Computed values

Within LDA, HfO₂:Pr (Pca2₁, 12.5% cation-site substitution, 3.12% of O sites vacant for charge balance) (fully relaxed (zero stress), one Hf₂₈Pr₄O₆₂ SQS realization, single ferroelectric domain, Voigt axes 1 ∥ long lattice vector and 3 ∥ P counted from fluorite) (remark: not checked against measurements; the polar phase is strongly distorted) is found to have a C44 of 78 GPa, a C55 of 71 GPa and a C66 of 90 GPa.